First-principles data

- cristobalite-type phosphorus oxynitride (I2$_1$2$_1$2$_1$): diffusion Monte Carlo on cohesion (with LDA's fixed nodes) DMC cohesive energy 4.94 eV per atom